{"formula": "Be2C", "sg": "Fm-3m", "xc": "hybrid DFT (HSE06)", "calculated least direct gap [eV]": 5.17, "density [g/cm³]": 2.50, "measured": "density = 2.44 g/cm³ (ceramic, true specific gravity)"}
{"formula": "Ba(OH)F", "sg": "Pmn21", "xc": "hybrid DFT (HSE06)", "calculated least direct gap [eV]": 6.25}
{"formula": "BaPb₂IF₅", "sg": "P4/nmm", "xc": "hybrid DFT (HSE06)", "calculated least direct gap [eV]": 4.17}
{"formula": "LuSeCl", "sg": "Pmmn", "xc": "hybrid DFT (HSE06)", "calculated least direct gap [eV]": 3.14}
{"formula": "PbThV2O8", "sg": "I-4", "xc": "hybrid DFT (HSE06)", "calculated least direct gap [eV]": 3.75}
{"formula": "copper scandium telluride CuScTe₂", "sg": "P6₃mc", "xc": "hybrid DFT (HSE06)", "calculated least direct gap [eV]": 1.53, "density [g/cm³]": 5.67, "energy above competing phases [meV/atom]": -41}
{"formula": "potassium oxide K₂O", "sg": "P3̄m1", "xc": "hybrid DFT (HSE06)", "calculated least direct gap [eV]": 2.52}
{"formula": "Hf₂ZrN₃I₃", "sg": "Pmmn", "xc": "hybrid DFT (HSE06)", "calculated least direct gap [eV]": 2.44, "calculated band gap with spin-orbit coupling [eV]": 2.32}